Calculated properties

Formula, System, Theory, Remark, "Rh 3d5/2 core-level binding energy (CLBE, Fermi-level reference, aligned to one measured peak) [eV]", ΔEB(Rh 3d5/2) relative to the substrate line [eV]
pristine Rh(111), "surface Rh atom (bonded to 9 Rh, and to C of the adsorbate; 0.1 Å above the adsorbate-free surface's top heavy atom) beside the adsorbed product of the step SiMe3* → SiMe2* + Me* (earlier: SiMe3(NMe2) dissociates at its bond to NMe2), adsorption density 1.01 nm⁻²", RPBE ΔSCF on r2SCAN+rVV10 geometries, "its lab check passed, but had no case like this; the product may have lower forms", 307.09, -0.13